Computed values

PBEsol gives a neutral Cu-on-Si antisite (site 1 of 2) in Cu2Si (space group P-62m) (27-atom cell) a density of states within about 0.4 eV of the Fermi energy of 0.269 states/eV per atom.
r2SCAN+rVV10 predicts that a neutral S-on-Pt antisite (S_Pt) (site 2 of 3) in Pt3S4Se4Sn (space group No. 156) (48-atom supercell) has a calculated highest occupied to lowest unoccupied eigenvalue gap of 0.172 eV.
LDA predicts that a (110) slab of zircon-type AsO4Sc (4.8 Å thin film) has an E_vac − E_CBM of 4.75 eV.
As measured, bulk AsLiZn (F-43m) has a band gap of 1.5 eV (direct). HISS+SOC predicts that a (110) slab of Nowotny–Juza AsLiZn (12.5 Å thin film) has a calculated smallest direct gap of 1.883 eV.
r²SCAN predicts that In incorporated on the Cd sublattice (In_Cd) in Al2CdO6Sn (space group No. 164) (1 of 4 replaced) has an a-axis lattice constant of 3.220 Å, a length of lattice vector c of 12.61 Å, a ⟨d⟩ from the doped site to its 6 NNs of 2.164 Å and a volumetric strain based on volume per atom of -3.908 %.
As measured, bulk Cu3Pt (disordered fcc (A1), Fm-3m) has a band gap of 0 eV (metallic, no gap). PBEsol predicts that a (11-20) slab of Cu3Pt (space group No. 166) (6.6 Å thin film) has a calculated bandgap energy of 0.00 eV.
r2SCAN+D3(BJ)+SOC predicts that a (100) slab of MgPt2SnSr (space group No. 119) (8.7 Å thin film) has a γ_surf of 1.28 J/m^2.
r²SCAN gives a (100) slab of Al2EuGa2 (space group No. 139) (6.3 Å thin film) a γ_surf of 1.03 J/m^2.